## NiB4 [R-3m], Ga substituting for B (7-fold site), 1 in 52
HSE06 results
N(E) within ~0.4 eV of E_F: 0.102 states/eV per atom

## HfCrSi [Pnma], Y substituting for Hf, 1 in 8
PET-MAD-S 1.6 (machine-learned potential) results
ΔE_sub: 1.2 eV

## zirconium tantalum aluminum carbide Zr₃Ta₂AlC₂ [P3m1], (112̄0) surface plane, 6.3 Å film
GGA-PBEsol results
work function φ: 3.3 eV

## titanium gallium arsenide Ti₆Ga₂As [P6̄2m]
PBEsol+DMFT results
largest lasting magnetic moment of any d shell in the paramagnetic regime: 0.178 μB
maximum instantaneous local moment of a d shell: 1.655 μB

## intermetallic CuIn [C2/m]
r²SCAN results
N(E) within ~0.4 eV of E_F: 0.227 states/eV per atom

## intermetallic Hf₃ZrIr₄Ni₄ [Cm]
PET-OMat-S (machine-learned potential) results
heat of formation: -0.7 eV atom⁻¹

## chalcopyrite CuInS2 [I-42d]
LDA results
single-crystal elastic constant C44: 41.01 GPa
Voigt-Reuss-Hill Poisson ratio ν_VRH: 0.344
longitudinal sound velocity v_l (polycrystalline): 4.923 km/s
polycrystalline shear wave velocity: 2.398 km/s
Debye temperature derived from elastic moduli: 294.0 K
lab value: Debye temperature = 273 K (T -> 0 K)

## intermetallic TiV₃ (1 0 0) [P4/nmm], 8.9 Å film
BEEF-vdW results
N(E) within ~0.2 eV of E_F: 1.336 states/eV per atom

## intermetallic Ni₅PdFe₂ [I4/mmm]
r²SCAN results
N(E) within ~0.4 eV of E_F: 0.638 states/eV per atom
electron spin polarization in an energy window around E_F: -59.48 %
maximum site-projected spin moment: 3.216 μB

## Pd2Si [P31m], Bi substituting for Pd (4-fold site), 1 in 18
HSE12 results
N(E) within ~0.4 eV of E_F: 0.182 states/eV per atom

## La3ZnN [R-3c], B substituting for N, 1 in 6
GGA-PBEsol results
ΔE_sub: 4.2 eV

## LaYAl2 [Fm-3m]
r2SCAN+rVV10 results
N(E) within ~0.4 eV of E_F: 0.382 states/eV per atom